First-principles data

Task: estimate the LDA result for monoclinic GeSi2N4 (No. 11).
Answer: mean atomic volume 11.0 Å³ per atom